[ωB97M-V//ωB97X-D3(BJ)] unimolecular decomposition of the free SnClBr₂ cation to Cl + SnBr₂⁺ (remark: not checked against measurements): fragmentation energy at 0 K = 3.05 eV
[ωB97M-V//ωB97X-D3(BJ)] gas-phase dissociation Cr(acac)⁻ → Cr + acac⁻, acac: acetylacetonato (remark: not checked against measurements): fragmentation energy at 0 K = 1.22 eV
[ωB97M-V//ωB97X-D3(BJ)] the gas-phase dissociation GaCl2(NEt2)⁻ → GaCl2 + NEt2⁻ (remark: not checked against measurements): fragmentation energy at 0 K = 3.63 eV
[ωB97M-V//ωB97X-D3(BJ)] gas-phase dissociation WOF4(NHMe2)⁺ (in loosely held pieces) → WF4(NHMe2) + O⁺ (remark: not checked against measurements): fragmentation energy at 0 K = 11.68 eV
[ωB97M-V//ωB97X-D3(BJ)] gas-phase reaction SiF(NH₃)⁻ (weakly bound complex) → Si(NH₃) + F⁻ (remark: not checked against measurements): fragmentation energy at 0 K = 2.87 eV
[ωB97M-V//ωB97X-D3(BJ)] the gas-phase dissociation SnMe3(OSiH3)⁺ → SnMe2(OSiH3)⁺ + CH3 (remark: not checked against measurements): fragmentation energy at 0 K = 0.71 eV
[ωB97M-V//ωB97X-D3(BJ)] gas-phase fragmentation Si₃Cl₈⁺ → SiCl₃SiClSiCl₃⁺ + Cl with rearrangement of the fragment ion, parent molecule: octachlorotrisilane (remark: not checked against measurements): fragmentation energy at 0 K = 2.56 eV
[ωB97M-V//ωB97X-D3(BJ)] loss of Cl⁺ from gas-phase SnF₂Cl⁺ leaving neutral SnF₂ (remark: not checked against measurements): fragmentation energy at 0 K = 5.02 eV
[ωB97M-V//ωB97X-D3(BJ)] the gas-phase dissociation BHMeCl⁺ → BMeCl + H⁺ (remark: not checked against measurements): fragmentation energy at 0 K = 7.29 eV
[ωB97M-V//ωB97X-D3(BJ)] TiF₂Cl⁻(g) → TiF₂(g) + Cl⁻(g) (remark: not checked against measurements; a ground state's spin is unsure): fragmentation energy at 0 K = 2.62 eV
[ωB97M-V//ωB97X-D3(BJ)] the gas-phase dissociation SiHFCl2⁻ → SiHCl2 + F⁻ (remark: not checked against measurements): fragmentation energy at 0 K = 3.56 eV
[ωB97M-V//ωB97X-D3(BJ)] MoCl(NH₂)⁻ + O dissociation channel of isolated MoOCl(NH₂)⁻ (remark: not checked against measurements; a ground state's spin is unsure): fragmentation energy at 0 K = 6.86 eV
[ωB97M-V//ωB97X-D3(BJ)] the gas-phase dissociation InF3(NHMe2)⁺ (in loosely held pieces) → InF2(NHMe2)⁺ + F (remark: not checked against measurements): fragmentation energy at 0 K = 2.83 eV
[ωB97M-V//ωB97X-D3(BJ)] gas-phase dissociation RhCp(CO)(PMe3)⁻ → Rh(CO)(PMe3) + Cp⁻ (remark: not checked against measurements; the ion is at best metastable; a dipole-bound anion wouldn't show in this basis): fragmentation energy at 0 K = 1.66 eV
[ωB97M-V//ωB97X-D3(BJ)] the gas-phase dissociation MoCp2(NH2)⁻ → MoCp(NH2)⁻ + Cp (remark: not checked against measurements): fragmentation energy at 0 K = 3.68 eV
[ωB97M-V//ωB97X-D3(BJ)] gas-phase dissociation GeMe2(CF3)⁻ → GeMe(CF3)⁻ + CH3 (remark: not checked against measurements): fragmentation energy at 0 K = 2.74 eV
[ωB97M-V//ωB97X-D3(BJ)] the gas-phase dissociation PH2(CF3)⁺ → PH(CF3) + H⁺ (remark: not checked against measurements): fragmentation energy at 0 K = 6.71 eV
[ωB97M-V//ωB97X-D3(BJ)] Mo(CO)(NH₃)⁺ + CO dissociation channel of isolated Mo(CO)₂(NH₃)⁺ (remark: not checked against measurements; unsure, as CCSD(T) disagrees; a ground state's spin is unsure): fragmentation energy at 0 K = 0.90 eV
[ωB97M-V//ωB97X-D3(BJ)] the gas-phase dissociation SnO(OH)⁺ (rearranged) → Sn(OH) + O⁺ (remark: not checked against measurements): fragmentation energy at 0 K = 8.58 eV
[ωB97M-V//ωB97X-D3(BJ)] the gas-phase dissociation SnCl(OH)2⁺ → SnCl(OH)⁺ + OH (remark: not checked against measurements): fragmentation energy at 0 K = 3.23 eV
[ωB97M-V//ωB97X-D3(BJ)] unimolecular decomposition of the free IrO₂Br₂ cation to O + IrOBr₂⁺ (remark: not checked against measurements; unsure, as CCSD(T) disagrees): fragmentation energy at 0 K = 2.83 eV
[ωB97M-V//ωB97X-D3(BJ)] CF₃CHO⁻(g) → CF₂CHO(g) + F⁻(g), parent molecule: trifluoroacetaldehyde (remark: not checked against measurements): fragmentation energy at 0 K = 1.97 eV
[ωB97M-V//ωB97X-D3(BJ)] NiClBr⁻(g) → NiCl(g) + Br⁻(g) (remark: not checked against measurements; an electronic state is unsure): fragmentation energy at 0 K = 2.93 eV
[ωB97M-V//ωB97X-D3(BJ)] gas-phase dissociation n-Si4H10⁺ → SiH3SiH2SiH2⁺ + SiH3, parent molecule: tetrasilane (remark: not checked against measurements): fragmentation energy at 0 K = 1.22 eV
[ωB97M-V//ωB97X-D3(BJ)] the gas-phase dissociation AlCl2(NiPr2)⁻ → AlCl2⁻ + NiPr2 (remark: not checked against measurements): fragmentation energy at 0 K = 2.16 eV
[ωB97M-V//ωB97X-D3(BJ)] gas-phase reaction HCOCl⁻ (weakly bound complex) → HCO + Cl⁻ (remark: not checked against measurements): fragmentation energy at 0 K = 0.61 eV
[ωB97M-V//ωB97X-D3(BJ)] HfOBr₂⁻(g) → HfBr₂(g) + O⁻(g) (remark: not checked against measurements; spin-contaminated): fragmentation energy at 0 K = 7.85 eV
[ωB97M-V//ωB97X-D3(BJ)] gas-phase dissociation InMe2(OtBu)⁻ → InMe2⁻ + OtBu (remark: not checked against measurements): fragmentation energy at 0 K = 2.76 eV
[ωB97M-V//ωB97X-D3(BJ)] dissociation of gaseous ZnH(OH)⁻ into ZnH and OH⁻ (remark: not checked against measurements; the ion is at best metastable): fragmentation energy at 0 K = 2.44 eV
[ωB97M-V//ωB97X-D3(BJ)] gas-phase dissociation Ti(NMe2)⁻ → Ti + NMe2⁻ (remark: not checked against measurements; a ground state's spin is unsure): fragmentation energy at 0 K = 2.99 eV
[ωB97M-V//ωB97X-D3(BJ)] gas-phase Zr–S bond cleavage in ZrS⁻ yielding Zr⁻ + S (remark: not checked against measurements; an atom's spin-orbit lowering may be too small): fragmentation energy at 0 K = 6.57 eV
[ωB97M-V//ωB97X-D3(BJ)] SiClI⁻ + Cl dissociation channel of isolated SiCl₂I⁻ (remark: not checked against measurements): fragmentation energy at 0 K = 4.54 eV